crystal & space group & system & functional & remark & heat of solution at saturation [eV] & change of volume [Å³ per solute atom] \\
\hline
Hf3 N1 Zn3 & Fd-3m, No. 227 & silicon dissolved at low concentration & DFT (r2SCAN) & it replaces Zn & 0.65 & -0.8 \\
Au2 Ba1 & P6/mmm, No. 191 & copper dissolved at low concentration & DFT (r2SCAN) & it replaces Au & 0.12 & -6.8 \\